| formula | symmetry | case | functional | result |
|---|---|---|---|---|
| triclinic La8CuSn2(0 1 0) surface | P-1, #2 | thickness t = 6.4 Å | HSE06 | E_vac − E_F 3.18 eV |
| MgLu3Rh3Zn2 | Amm2 | - | r2SCAN | V/N 18.5 Å³/atom |